{"compound": "MnSe2", "space_group": "P63/mmc", "system": "on the lattice of VSe2", "method": "SCAN", "theoretical VBM–CBM gap [eV]": 0.00}
{"compound": "cubic HfWCu4", "space_group": "#216", "method": "PBEsol+SOC", "theoretical VBM–CBM gap [eV]": 0.00}
{"compound": "monoclinic HfPt4S10", "space_group": "#12", "method": "M06-SX", "theoretical VBM–CBM gap [eV]": 1.83}
{"compound": "TaWTi2C4", "space_group": "P3m1", "system": "on the lattice of TaWMo2C4", "method": "HSE06", "theoretical VBM–CBM gap [eV]": 0.00}